compound	symmetry	system	theory	volume per atom [Å³ per atom]
AgAlSeSO8	C2/m	ordered, space group C2/m, 100% unlike pairs	MACE-MPA-0+D3(BJ) (machine-learned potential)	13